At the HISS level, N on Si's site with added H near the interface of nitrided SiO2 on 4H-SiC(11-20) (2.3 Å on the 4H-SiC side of interface 1) (remark: one site in one model; the passivant doesn't stay bonded at the defect; includes a wider rearrangement of the stack; its depth differs with its charge; the same calculation in HSE06 missed its lab check) shows a transition level above valence band of 4H-SiC (+2/0) of 1.18 eV.